First-principles data

PBEsol ΔSCF on r2SCAN geometries run on β-Si3N4, carbon in an interstitial position, charge +2, atom: N with 1 C at 1.39 Å and 3 Si at 1.85 to 1.96 Å, 1.4 Å from the defect (remark: such values missed their lab check) finished: core-level N 1s binding-energy shift (relative to the same site in the perfect crystal) = 3.28 eV, core-level N 1s binding-energy shift (relative to the mean over N's sites in the perfect crystal) = 2.99 eV
r2SCAN+rVV10 run on otherwise H-covered Si(001)-(2×1) with SB steps (nonrebonded), reaction GeH4(g) → GeH3* + H* (dissociative adsorption) at two neighbouring atoms of a step's edge (bare Si and bare Si), slab model with a 4.73 nm² lateral cell finished: zero-point correction to the activation barrier (from the adsorbed state) = -0.03 eV, zero-point correction to the transition-state energy (relative to the separated reactants) = -0.01 eV, zero-point correction to the adsorption energy before reaction = 0.02 eV, zero-point correction to the reaction energy (from the separated reactants to the product) = 0.06 eV